With HISS, we obtain for Bi3Zn2Ca2 (space group P-1) a D(E) averaged from about 0.4 eV below to about 0.4 eV above E_F of 0.041 states/eV per atom.